First-principles data

Calculations on Hf2HgN (Cmcm) with DFT-r2SCAN yield a net moment of 0.00 μB per atom.
Calculations on Sc2CoIn (P4/mmm) with DFT-r2SCAN (remark: the magnetic order is undecided) yield a net moment of 0.25 μB per atom.
Calculations on Zr23NbN12 (Pmm2) with DFT-r2SCAN yield a net moment of 0.00 μB per atom.
With DFT-PBEsol, we obtain for ZrHg3 (Pm-3m) a net moment of 0.00 μB per atom.
Calculations on ZrIrSi (Pnma) with r²SCAN+rVV10 yield a net moment of 0.00 μB per atom.
With DFT-r2SCAN, we obtain for BaAg2Al3 (P6/mmm) a net moment of 0.00 μB per atom.
Calculations on hafnium monoboride (Cmcm) with r²SCAN+rVV10 yield a net moment of 0.00 μB per atom.
Calculations on ZrPt5As (P4/mmm) with DFT-r2SCAN yield a net moment of 0.00 μB per atom.
With r²SCAN+U+rVV10, we obtain for Cs4Mn3Cl10 (I4/mmm) a net moment of 0.00 μB per atom.
With DFT-r2SCAN, we obtain for Ga7Ru(BF4)8 (P1) (remark: the magnetic order is undecided) a net moment of 0.06 μB per atom.
With DFT-r2SCAN, we obtain for SmZn3P3 (P63/mmc) (remark: 4f moments left out) a net moment of 0.00 μB per atom.
With DFT-r2SCAN, we obtain for BaPd5Si2 (Immm) a net moment of 0.00 μB per atom.
Calculations on Ta2Te (P4/nmm) with r²SCAN+rVV10 yield a net moment of 0.00 μB per atom.
Calculations on Ge2BAs (I-42d) with DFT-r2SCAN yield a net moment of 0.00 μB per atom.
Calculations on SrMg2Ga2N4 (P4/m) with DFT-r2SCAN yield a net moment of 0.00 μB per atom.
Calculations on SrBrCl (Pnma) with DFT-r2SCAN yield a net moment of 0.00 μB per atom.
With DFT-r2SCAN, we obtain for TbAsTe (Pnma) (remark: 4f moments left out) a net moment of 0.00 μB per atom.
With DFT-r2SCAN, we obtain for Ti3GaH (Pm-3m) a net moment of 0.00 μB per atom.
Calculations on HfAsTe (Immm) with DFT-r2SCAN yield a net moment of 0.00 μB per atom.
Calculations on Bi2Ga4O9 (P21212) with DFT-r2SCAN yield a net moment of 0.00 μB per atom.
With HSEsol, we obtain for Ca5Pb2GaBr16 (Cm) a net moment of 0.00 μB per atom.
With DFT-r2SCAN, we obtain for Tl2Nb3S6 (R32) a net moment of 0.00 μB per atom.
With r²SCAN+U, we obtain for Ca2ZnWO6 (P21/c) a net moment of 0.00 μB per atom.
Calculations on NbS (P-6m2) with DFT-PBEsol yield a net moment of 0.00 μB per atom.
Calculations on YScZn (Pnma) with DFT-r2SCAN yield a net moment of 0.00 μB per atom.
Calculations on La17TmBi6O36 (P1) with r²SCANh (remark: 4f moments left out) yield a net moment of 0.00 μB per atom.
Calculations on Th5AsSe4 (Immm) with r²SCAN+rVV10 yield a net moment of 0.00 μB per atom.
With DFT-r2SCAN, we obtain for Gd2Os (I4/mmm) a net moment of 0.00 μB per atom.
Calculations on NaLaSn (P63/mmc) with r²SCANh yield a net moment of 0.00 μB per atom.
Calculations on Nb3Al3C (Fd-3m) with DFT-r2SCAN yield a net moment of 0.00 μB per atom.
With DFT-r2SCAN, we obtain for Y2AsP (R-3m) a net moment of 0.00 μB per atom.
With DFT-r2SCAN, we obtain for potassium calcium triiodide (Cmcm) a net moment of 0.00 μB per atom.